First-principles data

With PBEsol, we obtain for LuNb₂Al₄ (#139) a density of 6.228 g/cm³, a mean distance to the nearest neighbour of 2.707 Å, a lattice constant a of 6.798 Å, a lattice constant c of 5.409 Å and a mean distance from the Lu site to its 20 nearest neighbours of 3.366 Å. Calculations on SrCoInO₆ (#163) with r2SCAN yield a density of 4.696 g/cm³, a mean distance to the nearest neighbour of 1.934 Å, a lattice constant a of 5.301 Å, a lattice constant c of 10.38 Å and a mean distance from the In site to its 6 nearest neighbours of 2.146 Å. Calculations on In₄AlN₃As₂ (#8) with r2SCAN yield a density of 6.087 g/cm³, a mean distance to the nearest neighbour of 2.172 Å, a lattice constant a of 12.41 Å, a lattice constant b of 3.717 Å, a lattice constant c of 9.385 Å and a β of the conventional cell of 121.3 °. Calculations on MnAu₉Ni₂ (#123) with PBEsol yield a density of 17.13 g/cm³, a mean distance to the nearest neighbour of 2.790 Å, a lattice constant a of 3.993 Å, a lattice constant c of 11.82 Å and a mean distance from the Ni site to its 12 nearest neighbours of 2.799 Å. With r2SCAN+rVV10, we obtain for CBr2S4 (Pna21) a density of 3.027 g/cm³, a mean distance to the nearest neighbour of 1.981 Å, a lattice constant a of 20.57 Å, a lattice constant b of 4.021 Å, a lattice constant c of 7.959 Å and a mean distance from the S site to its first shell of neighbours of 1.866 Å. With HSE06+D3, we obtain for C₁₆H₁₂Se₂ (#14) a density of 1.765 g/cm³, a mean distance to the nearest neighbour of 1.199 Å, a lattice constant a of 13.92 Å, a lattice constant b of 7.033 Å, a lattice constant c of 17.97 Å and a β of the conventional cell of 129.2 °. Calculations on D019 Ni₃In (spins alternating (0001) planes) with PBEsol yield a density of 9.661 g/cm³ and a mean distance to the nearest neighbour of 2.513 Å. Calculations on LiAgAl₂Se₄ (#82) with HSE06 yield a density of 4.192 g/cm³, a mean distance to the nearest neighbour of 2.452 Å, a lattice constant a of 5.944 Å, a lattice constant c of 10.87 Å and a mean distance from the Al site to its 4 nearest neighbours of 2.397 Å.